Crystal & Symmetry & System & Functional & Result \\
\hline
Mn₃Rh & P-4m2 & +5.4% shear strain between [001] and [110] & r2SCAN & computed band gap 0.00 eV \\
CsBiSSe & R3m & -1.6% biaxial strain in the (0001) plane & r2SCAN+SOC & volume 32.0 Å³/atom \\
Sc₃Co₂Al₄ & P-6 & no spin & TPSS & density of states within about 0.2 eV of the Fermi level 0.695 states/eV per atom \\
SrCrF₆ & Fm-3m & - & SCAN+rVV10 & density of states within about 0.2 eV of the Fermi level 0.971 states/eV per atom; spin polarisation near the Fermi level 100 %; largest spin moment on one atom 1.983 μB \\
TiRuNi3In3 & Amm2 & - & HSE06 & density of states within about 0.2 eV of the Fermi level 0.395 states/eV per atom \\
Mn5Fe & Cm & - & r2SCAN & density of states within about 0.2 eV of the Fermi level 1.167 states/eV per atom \\
TiSn₂Te₆ & R-3 & - & r2SCAN+rVV10 & density of states within about 0.2 eV of the Fermi level 0.675 states/eV per atom \\
CaMgNiGa₂ & P4/mmm & - & LDA & density of states within about 0.2 eV of the Fermi level 0.512 states/eV per atom \\
Pt₂Al & Pmma & -2% biaxial strain in the (100) plane & r2SCAN & volume 14.3 Å³/atom \\
C₄H₁₂Br₄FeAs & F-43m & at 3 GPa & LDA & largest spin moment on one atom 3.509 μB; hole mass (harmonic mean over directions) 0.847 m_e \\
W₅Sb₄ & I4/m & - & r2SCAN & volume 21.5 Å³/atom \\
Pb₅SnSe₆ & P-3m1 & +1% biaxial strain in the (11-20) plane & HSE06 & lattice constant a 4.366 Å; lattice constant c 21.51 Å; density 7.681 g/cm³; mean distance to the nearest neighbour 3.069 Å; shortest distance from Sn to its first shell of neighbours 3.028 Å; longest distance from Sn to its first shell of neighbours 3.056 Å \\